We ran r2SCAN on Rh₆MoMg [P4/mmm] and found that its electrons per atom (filled shells, Mo 4d) is 5.0, its band centre from the Fermi level (filled shells, Mo 4d) is -3.18 eV, its electrons per atom (filled shells, Rh 4d) is 8.3 and its band centre from the Fermi level (filled shells, Rh 4d) is -2.81 eV.

We ran r2SCAN on SnInPt₂ [Pmmn] and found that its plasma frequency is 7.01 eV, its rms Fermi velocity is 10.6 ×10⁵ m/s, its resistivity times mean free path is 10.9 ×10⁻¹⁶ Ω m², its lowest plasma frequency is 5.54 eV, its highest plasma frequency is 7.84 eV and its resistivity times mean free path along best axis is 8.58 ×10⁻¹⁶ Ω m².

When PtFr₂I₆ [Fm3̄m] is calculated with r2SCAN+rVV10, the mean Bader charge (Fr) is 0.82 e, the mean Bader charge (Pt) is 0.16 e and the mean Bader charge (I) is -0.30 e.

When RuLi₄O₅ [C2/c] is calculated with r2SCAN, the mean Bader charge (Li) is 0.90 e, the mean Bader charge (Ru) is 2.18 e and the mean Bader charge (O) is -1.15 e.